Ba₃Ca₄Sn₄ (space group #71)
functional: r²SCAN+rVV10
total magnetic moment per atom: 0.00 μB/atom

chalcopyrite AgGaS₂ (space group #122)
functional: the study of doping limits (r²SCAN, against HSE06's band edges)
p-type Fermi-level pinning energy above the valence-band maximum: -0.15 eV
n-type doping limit below the conduction band minimum: 0.62 eV
larger of the n-type and p-type doping limits: 0.62 eV

Tl4Au6Se5 (space group P-62c)
functional: r2SCAN meta-GGA
mass per unit volume: 9.47 g/cm³
energy above the convex hull of competing phases: 45 meV/atom
atomization energy per atom: 3.03 eV/atom

AsFe₅₃ (space group #155)
functional: r2SCAN meta-GGA
total magnetic moment per atom: 2.70 μB/atom